crystal	functional	shortest distance across [Å]
Fm-3m NiSi2(111) deposited on Fd-3m C(111)	r2SCAN+rVV10	1.93